Simulation summary

| formula | case | theory | remark | result |
|---|---|---|---|---|
| gas-phase dissociation GeH3(OiPr) → GeH2(OiPr) + H | - | r²SCAN-D4//ωB97X-D3(BJ) | not checked against measurements | bond dissociation energy at 0 K 3.34 eV |
| Si(110) surface with its remaining dangling bonds terminated by H | reaction GeH4(g) → GeH3* + H* (dissociative adsorption) at two top atoms that surface each other across a trough (bare Si and bare Si), 1.25 nm² cell | r²SCAN+rVV10 | the saddle may be that of another motion | zero-point correction to the activation barrier (from the adsorbed state) -0.02 eV; zero-point correction to the transition-state energy (relative to the separated reactants) 0.01 eV |